HSE06-D3(BJ)//r2SCAN+rVV10 predicts that the reaction Cl* + H* → HCl(g) (recombinative desorption) at two top atoms that face each other across a trough (Ga-Cl and Sb-H) on otherwise uncovered (110) surface of GaSb (surface supercell of 1.58 nm²) (remark: r2SCAN+rVV10 missed its lab check on barriers) has an activation energy Ea of 0.54 eV, a reverse activation energy from the adsorbed products of 0.11 eV and an overall activation energy, largest rise from any state to a later one, with desorption included of 0.94 eV.

harmonic transition-state theory on rev-vdW-DF2 predicts that SiHCl₃* → SiCl₃* + H* on Ni/Si-terminated NiSi(111) with 1.9 (EtCp) per nm² already adsorbed (A = 1.54 nm²) (remark: this method missed its lab check on clean surfaces' barriers; any barrier to entering the layer is left out; the saddle is mainly another motion than the bond's breaking; may be too fast, as any rise to the separated fragments isn't counted) has a log10 of the reactive uptake coefficient at 300 °C, excluding site blocking by the layer of -2.1.

RPBE on r2SCAN geometries predicts that a substitutional Sb impurity at the C site in trigonal W₂C (No. 162) (energetically preferred site among the inequivalent ones) (remark: not checked against measurements) has a solution energy of Sb relative to bulk Sb and diamond of 7.40 eV.

r2SCAN+rVV10 predicts that a surface Ti atom (bonded to 5 O, and to O of the adsorbate; 0.8 Å below the adsorbate-free surface's top heavy atom) beside adsorbed atomic O on bare anatase TiO2(101) (coverage 0.86 per nm²) has a length of the shortest titanium–oxygen bond of 1.76 angstrom, a longest Ti–O bond length of 2.01 angstrom and a surface–adsorbate Ti–O bond length of 2.01 angstrom.

ωB97M-V/C-PCM//B3LYP-D4 gives the aqueous cleavage of the Ge-Ge bond of Ge(OH)2-Ge on an edge of a ten-atom cage cut from germanium and capped with H, as on a (100) face (a cluster model of germanium) by OH⁻ (explicit solvation by 3 further H2O, 1 mol dm⁻³ etchant, by an associative mechanism) (remark: this method missed its lab check) a relative Gibbs energy of the post-reaction complex (25 °C, separated reactants as zero) of 18.6 kJ/mol.

ωB97M(2) with measured sublimation enthalpies and rev-vdW-DF2's formation energy of the solid predicts that the reaction Cu(hfac)(cod)(g) + 1/2 [AlI3]2(g) + 10 H2(g) → CuAl(s) + cod(g) + CH3CCH(g) + C2H4(g) + 2 H2O(g) + 6 HF(g) + 3 HI(g) (cod: 1,5-cyclooctadiene, hfac: hexafluoroacetylacetonate) (remark: the same calculation in ωB97M-V missed its lab check) has a heat of reaction at 298 K (ΔH) of 0.63 eV.

HSE06 + transition-state theory with a kT/h prefactor gives an O vacancy near the interface of HfO2/SiO2 on Si(110) (0.4 Å into the amorphous SiO2 from interface 3, the second interface of SiO2 with HfO2, total charge 0, reaction: Si-Si + H2 → Si-H + H-Si) (remark: one path at one site in one model; not checked against measurements) a log10 of the backward rate constant in s⁻¹, including ZPE correction, at 125 °C of -17.3 and a log10 of the backward rate constant in s⁻¹, including ZPE correction, at 400 °C of -4.7.

HISS gives a missing P atom in zinc blende GaP (No. 216) (overall spin moment 1 μB when the defect charge is 0, 0 μB when it is -1) (remark: one charge is never the lowest (negative U); this method missed its lab check) a charge-state transition level (0/-1) referenced to the VBM of 1.37 eV and a charge-state transition level (0/-1) under the CBM of 1.17 eV.